formula & symmetry & method & remark & formation enthalpy [eV per atom] \\
\hline
Fe2BiSbO6 & #8 & SCAN & doubtful: it includes the strain energy of another functional's geometry & -1.4 \\
Al4RhNi3 & #229 & PBE & - & -0.7 \\
PbCdLa2 & #38 & PBE & - & -0.4 \\
TiMg2SiO6 & #146 & RPBE & doubtful: it includes the strain energy of another functional's geometry & -2.6 \\